- a shorted capacitor of polar (Pca21) Hf0.5Zr0.5O2 (111) between Pt(111) electrodes, 4 cation planes thick, ordered alloy, fcc Pt strained to fit the film, abrupt single-domain model, polarization counted from cubic fluorite, at the interface that the polarization points away from: r²SCAN+rVV10 (remark: not checked against measurements; an electrode reconstructed) number of contacts per unit area between film Zr and electrode Pt atoms 11.0 per nm², minimum Zr(film)–Pt(electrode) interatomic distance d_min 3.08 Å, interatomic distance averaged over Zr(film)···Pt(electrode) contacts 3.41 Å